FeRuNi2 [Fm-3m, No. 225] by MACE-MPA-0 (machine-learned potential) (remark: not the ground state) => wavenumber of the lowest-lying optical phonon at the Brillouin zone centre (negative if imaginary) 136.3 1/cm
Sn2SeTe [R-3m] by PBEsol => wavenumber of the lowest-lying optical phonon at the Brillouin zone centre (negative if imaginary) 33.14 1/cm
PtNi3Al4 [Pm] by PBE => wavenumber of the lowest-lying optical phonon at the Brillouin zone centre (negative if imaginary) 102.1 1/cm
ordered In$_{0.5}$Ga$_{0.25}$Al$_{0.25}$Sb [P3m1] by r2SCAN => wavenumber of the lowest-lying optical phonon at the Brillouin zone centre (negative if imaginary) 27.66 1/cm
KScZr$_2$O$_6$ [P4/mmm] by PBEsol => wavenumber of the lowest-lying optical phonon at the Brillouin zone centre (negative if imaginary) -278.9 1/cm
ordered Al$_{0.75}$Ga$_{0.25}$Sb$_{0.5}$As$_{0.5}$ [Pmm2] by PBEsol => wavenumber of the lowest-lying optical phonon at the Brillouin zone centre (negative if imaginary) 51.67 1/cm
Ti [P6/mmm], at 8 GPa by PET-OMAD-S (machine-learned potential) => wavenumber of the lowest-lying optical phonon at the Brillouin zone centre (negative if imaginary) 117.7 1/cm
ordered Si$_{0.5}$Sn$_{0.5}$ [F-43m], +1% strain applied along the [111] axis by PBE => wavenumber of the lowest-lying optical phonon at the Brillouin zone centre (negative if imaginary) 329.4 1/cm
ScTaZnAs [Pmmn] by PET-OMAD-S (machine-learned potential) => wavenumber of the lowest-lying optical phonon at the Brillouin zone centre (negative if imaginary) -57.40 1/cm
MoAsBr [R3m], at 0.5 GPa by LDA => wavenumber of the lowest-lying optical phonon at the Brillouin zone centre (negative if imaginary) 149.6 1/cm
tetragonal BTO [P4mm], at 5 GPa by PBE => wavenumber of the lowest-lying optical phonon at the Brillouin zone centre (negative if imaginary) -121.4 1/cm
Nb2TiTaO8 [Pmmm] by PET-OMat-S (machine-learned potential) => wavenumber of the lowest-lying optical phonon at the Brillouin zone centre (negative if imaginary) 19.14 1/cm
TiW [Pm-3m], (001) in-plane biaxial strain of +0.5% by PET-OMAD-S (machine-learned potential) => wavenumber of the lowest-lying optical phonon at the Brillouin zone centre (negative if imaginary) 259.4 1/cm
KEuHfMoO6 [F-43m] by PET-OMat-S (machine-learned potential) => wavenumber of the lowest-lying optical phonon at the Brillouin zone centre (negative if imaginary) -128.3 1/cm
ordered In$_{0.75}$Ga$_{0.25}$Se$_{0.75}$S$_{0.25}$ [P3m1], (0001) in-plane biaxial strain of -1.6% by PET-OMAD-S+D3(BJ) (machine-learned potential) => wavenumber of the lowest-lying optical phonon at the Brillouin zone centre (negative if imaginary) 20.23 1/cm
WSSe, atomically thin sheet, +1.2% in-plane biaxial strain by PBE => wavenumber of the lowest-lying optical phonon at the Brillouin zone centre (negative if imaginary) 195.9 1/cm